{"compound": "layered hexagonal AlN alloyed with Mg and Ti (8.33% and 8.33% of the cation sublattice, respectively), flat layers imposed", "system": "stress-free, one quasi-random Al40Mg4Ti4N48 cell", "method": "HSE06 on r²SCAN+rVV10 geometries", "remark": "this method missed its lab check", "theoretical band gap (counting any defect levels) [eV]": 2.49}
{"compound": "Ba-doped anatase TiO₂ with 1 Ba substituting for Ti and 1 oxygen vacancy per 8 formula units", "system": "lowest arrangement found, stress-free, space group Cm", "method": "DD-PBE0 on r²SCAN+rVV10 geometries", "remark": "not checked against measurements; the anatase cell is probably only metastable; the anatase cell is partly reconstructed; functionals give different space groups", "theoretical band gap [eV]": 3.72}
{"compound": "an antiparallel bilayer of ZrSe2 in AbC AcB stacking", "system": "under a vertical pressure of 8 GPa, sites lettered from the bottom, anions in capitals", "method": "optB86b-vdW", "remark": "not checked against measurements", "theoretical band gap [eV]": 0.40}
{"compound": "Ba-alloyed SrTiO₃ perovskite with 3 Ba on the Sr sublattice per 4 formula units", "system": "lowest arrangement found, (111) film clamped to the lattice of SrRuO3, space group Pm", "method": "DD-PBE0 on r²SCAN+rVV10 geometries", "remark": "not checked against measurements; for one orientation of the dopants", "theoretical band gap [eV]": 3.54}
{"compound": "the 180° domain wall on (100) in tetragonal KNbO3", "system": "at -3% biaxial strain across the polar axis", "method": "r²SCAN+rVV10", "remark": "not checked against measurements", "theoretical band gap (of a single domain, on the supercell's k-mesh) [eV]": 2.19, "theoretical band gap (with the walls, on the supercell's k-mesh) [eV]": 2.18, "valence band edge relative to a single domain's [eV]": 0.00, "conduction band edge relative to a single domain's [eV]": -0.01}
{"compound": "Pca2₁ HfO₂ with 3.12% Mg on cation sites, compensated by vacancies on 1.56% of O sites", "system": "(001) film at +3% biaxial strain, one quasi-random Hf31MgO63 cell", "method": "LDA", "remark": "not checked against measurements", "theoretical band gap (counting any defect levels) [eV]": 3.68}
{"compound": "Pca2₁ Hf₀.₅Zr₀.₅O₂ with 6.25% Mg on cation sites, compensated by vacancies on 3.12% of O sites", "system": "(111) film at +2% biaxial strain, one quasi-random Hf15Zr15Mg2O62 cell", "method": "HSE06 on r²SCAN+rVV10 geometries", "remark": "not checked against measurements", "theoretical band gap (counting any defect levels) [eV]": 5.39}
{"compound": "monoclinic (P21/c) Hf0.5Zr0.5O2 with Lu on 6.25% of the cation sites and compensating vacancies on 1.56% of the O sites", "system": "clamped to the polar phase's (001) plane at 0% biaxial strain, in its own lowest orientation, one quasi-random Hf15Zr15Lu2O63 cell", "method": "LDA", "remark": "not checked against measurements", "theoretical band gap (counting any defect levels) [eV]": 3.42}